Computed values

vdW-DF-cx run on ordered ZrI₀.₅Cl₀.₅Br₂ in Cm, ordered, space group Cm, 67% unlike pairs (remark: doubtful: the gap is so narrow that the bands may be inverted) finished: hole mass (harmonic mean over directions) = 0.335 m_e
rVV10 run on C₁₄H₈S₂ in P2₁/c finished: hole mass (harmonic mean over directions) = 2.535 m_e
r²SCAN run on Na2PbHfSe4 in P2/m finished: hole mass (harmonic mean over directions) = 0.406 m_e
GGA-PBEsol run on Na₂PbS₄Zn₂ in C2/m finished: hole mass (harmonic mean over directions) = 0.636 m_e
GGA-PBEsol run on Cl₆InNa₂Sc in R3 (remark: doubtful) finished: hole mass (harmonic mean over directions) = 7.236 m_e
GGA-PBEsol run on ordered Sr₀.₇₅Ca₀.₂₅HgO₂ in Pm finished: hole mass (harmonic mean over directions) = 0.572 m_e
HSE06+D3(BJ) run on Cl₆PtS₂ in P1̄ (remark: doubtful) finished: hole mass (harmonic mean over directions) = 1.773 m_e
GGA-PBEsol run on IrSbTe in P2₁3, +2% biaxial strain parallel to (111) finished: hole mass (harmonic mean over directions) = 0.273 m_e, mean in-plane stress, positive in tension = 4.661 GPa